First-principles data

formula & theory & polaron stabilisation energy [eV] & hopping barrier [eV] & optical ionisation energy [eV] \\
\hline
a hole in MgO at strains of +1% and +1% & our DFT code (PBEsol+U) & 0.343 & 0.402 & 1.96 \\
single hole in the corundum polymorph of Al$_2$O$_3$ subjected to +1% and 0% strains & our DFT code (PBEsol+U) & 0.641 & 0.513 & 2.64 \\
hole in rutile SnO$_2$ under strains of +0.7% and 0% & our DFT code (PBEsol+U) & 1.04 & 0.488 & 2.52 \\
single hole in the corundum polymorph of In$_2$O$_3$ subjected to +0.7% and 0% strains & VASP (tuned hybrid, single points) & 0.442 & 0.251 & 1.70 \\